Calculated properties

| formula | space group | case | functional | remark | result |
|---|---|---|---|---|---|
| bare, unpassivated (111) Cu2O | - | surface Cu atom (bonded to O; 2.8 Å below the adsorbate-free surface's top heavy atom; one of 4 alike) beside reacted AlMe2Cl (split into CH3AlCl (on Cu and O) and CH3O (with O from the slab, with no bond to the surface)), θ = 0.81 nm⁻² | r²SCAN ΔSCF on r²SCAN+rVV10 geometries | its lab check passed, but had no case like this; another termination may be more stable; the surface is metastable, as it has a lower form; other products may be lower; less sure for a transition metal in a compound | Cu 2p3/2 CLS relative to the substrate component 0.17 eV; initial-state Cu 2p3/2 chemical shift referenced to the substrate signal 0.15 eV; relaxation contribution to the Cu 2p3/2 chemical shift with respect to the substrate peak 0.02 eV |
| Si(100)-(2×1), with one I on each dimer atom | - | etch step (*Si)2(*SiI)SiI + I(g) → Si-I-Si, with the radical bridging the two atoms whose bond has parted (I• breaking the Si-Si back bond), 1.18 nm² cell | r²SCAN+rVV10 | not checked against measurements; includes the strain of a crowded layer; other bonds change too; without the halogen atom's spin-orbit coupling | reaction energy from the separated reactants to the product 0.98 eV |
| a-In-Ga-O (cation ratio In:Ga = 1:5) | - | O atom (bonded to 3 Ga; 1.93 Å from the defect) at an O vacancy (charge +2; the missing O was bonded to 3 Ga; nearest metals Ga at 2.2 Å, Ga at 2.6 Å, Ga at 2.9 Å, Ga at 3.1 Å and Ga at 3.1 Å) | HSE06 on r²SCAN geometries | such values missed their lab check; a learned potential made the glass | ¹⁷O quadrupole coupling constant (C_Q) 5.64 MHz |
| vapor-phase oxidative addition (OA) step Ru(CH2CHCH2)2 + CH3CH2I → Ru(CH2CHCH2)2(C2H5)I | - | - | ωB97M-V//ωB97X-D3(BJ) | this method missed its lab check on transition metals' reaction enthalpies; the path may end in a higher isomer of the product | ΔH of reaction at 298 K -153.9 kJ mol⁻¹; Gibbs free energy of reaction at 100 °C and 1 bar -78.7 kJ mol⁻¹; Gibbs free energy of reaction at 200 °C and 1 bar -58.5 kJ mol⁻¹; Gibbs free energy of reaction at 300 °C and 1 bar -38.4 kJ mol⁻¹; Gibbs free energy of reaction at 400 °C and 1 bar -18.5 kJ mol⁻¹ |
| CNTi2 | No. 141 | B bound to the C vacancy, B–Ti coordination number 6, E_f(V_C) included, reference states: rhombohedral α-B and elemental C | RPBE on rescaled r²SCAN geometries | not checked against measurements | solution energy without ZPE correction 0.88 eV |
| YAG (yttrium aluminum garnet) | - | silver on the aluminum site, 16a site, CN = 6 (O), d_avg = 1.92 Å | HSE | - | zero-phonon line (ZPL) for hole capture at q = -2 3.58 eV; relaxation energy for hole capture in charge state -2 1.29 eV; average phonon energy ⟨ħω⟩ for hole trapping at a defect of charge -2 58 meV; lower bound on the Huang–Rhys factor S for hole capture in charge state -2 22.1; classical barrier for nonradiative hole capture in charge state -2 1.02 eV; vertical emission energy for radiative hole capture by the -2 state 2.29 eV |
| a bilayer of GaSe-type GaInS2 (S-Ga-In-S from the bottom) on GaSe midway between AbbA BaaB and AbbA CbbC stacking | - | sites lettered from the bottom, anions in capitals, strained to a common lattice | r²SCAN+rVV10 | not checked against measurements | relative energy with respect to AbbA BaaB stacking 15.32 meV per unit cell; distance from the top atomic plane of the lower layer to the bottom atomic plane of the upper layer 3.345 Å; electrostatic potential step Δφ across the slab (vacuum above minus below) -388.7 mV |
| reaction OH* → H* + O* on Si-terminated tetragonal WSi2(112) precovered with 14.5 O per nm² | - | slab cell with a surface area of 1.24 nm² | harmonic transition-state theory on r²SCAN+rVV10//rev-vdW-DF2 | the same calculation in rev-vdW-DF2 missed its lab check on clean surfaces' barriers; the surface itself rearranges; the layer rearranges into a lower form than its reference; the layer rearranges into a higher form than its reference, and a lower one may exist; the layer has a lower arrangement that the search missed; may include a further rebuilding of the surface | 300 °C reverse rate constant per site at unit coverages, log10(k/s⁻¹) -6.4 |
| α-quartz SiO2(0001) slab at a geminal hydroxyl coverage of 9.7 OH/nm² | - | etch step (*O)SiF3 + FNO(g) → *ONO + SiF4(g) (FNO breaking the last Si-O back bond; once the site has reacted with 1 HF), A_cell = 1.44 nm² | r²SCAN+rVV10 | not checked against measurements | reactant adsorption energy (negative if bound) -0.30 eV; reaction energy from separated reactants to separated products 0.36 eV; rxn energy (sep. reactants → sep. products, best site found) 0.15 eV; ΔE (separated reactants → adsorbed products) -0.13 eV |
| amorphous Al2O3 surface with OH at an areal density of 7.2 nm⁻² | - | N atom (in C16H41N4Ta; bonded to H, 2 C and Ta) of reacted Ta(NtBu)(NEt2)3 (turned into C16H41N4Ta (with H2 from the slab, on O)), θ = 0.45 nm⁻² | r²SCAN on r²SCAN+rVV10 geometries | one small patch, and a learned potential made the glass; the surface is metastable, as it has a lower form; other products may be lower | N Bader charge (ground state) -1.20 e; atoms-in-molecules (AIM) charge on N with the core vacancy present and its charge counted -1.22 e; increase in the adsorbate's Bader electron population with the core hole (an overestimate of the charge transfer) 0.09 |
| a-Si3N4 carrying 4.3 F and 4.3 NH per square nanometre | - | O atom (in O2; bonded to O) of reacted O3 (split into O (on N) and O2 (on Si)), θ = 0.86 nm⁻² | r²SCAN ΔSCF on r²SCAN+rVV10 geometries | not checked against measurements; one small patch, and a learned potential made the glass; the surface is metastable, as it has a lower form; other products may be lower; less sure, as electrons probably drifted into a level that the hole pulls down | oxygen 1s core-level binding-energy shift relative to O bonded to 2 O in gaseous O3 -10.68 eV; final-state (screening) contribution to the O 1s core-level binding-energy shift relative to O bonded to 2 O in gaseous O3 -3.67 eV |
| reactant complex of the gas-phase ligand exchange WH2Cp2 + AlI3 → WHCp2I + AlHI2 | - | singlet state | r²SCAN-D4//ωB97X-D3(BJ) | not checked against measurements | H(298 K) − ΣH(free reactants, 298 K) -125.1 kJ mol⁻¹ |
| monoclinic hafnium dioxide | - | rhodium on the hafnium site, charge +2, spin 3/2, about C1 symmetry, nucleus: O with 3 Hf at 2.16 to 2.21 Å, 2.85 Å from the atom with the most spin | PBEsol on HSE06 geometries | a lower, rearranged state exists | ¹⁷O hyperfine coupling (Axx + Ayy + Azz)/3 -6.78 MHz; axial component of the ¹⁷O hyperfine tensor, (A∥ − A_iso)/2 -24.1 MHz; e²qQ/h for ¹⁷O -6.18 MHz; site spin magnetisation (Voronoi-cell integration) 0.488 electrons |
| adsorbed Rh monomer on clean ZrO2(-111) (monoclinic phase) | - | without surface reaction | HSE06+D3(BJ)//r²SCAN+rVV10 | the same calculation in r2SCAN+rVV10 missed its lab check; rests on an intact structure that is metastable against reacting with the surface | adatom binding energy Eb, free-atom reference (positive = bound) 2.37 eV |
| 4H-SiC | P63mc | Ga on Si's site, 4H polytype, hexagonal (h) Si site, charge -1 | PBEsol (partly with r²SCAN force constants) + T-matrix | not checked against measurements; the defect's scattering is probably a little low; a charged defect's resonance can depend on the cell's size; from a small supercell, whose images affect the defect strongly | ν_res, lowest resonant scattering frequency of phonons, sharp or broad, from phase shifts 5.8 THz |
| cubic Y2O3 | Ia-3 | Ge on Y's site, on the Y site with 6 O neighbours at a mean 2.28 Å, net spin 1 μB at charge 0 and 0 μB at charge -1 | DD-r²SCAN | one charge is never the lowest (negative U) | (0/-1) level relative to the valence band maximum 3.90 eV; (0/-1) level's depth below the conduction band minimum 2.92 eV |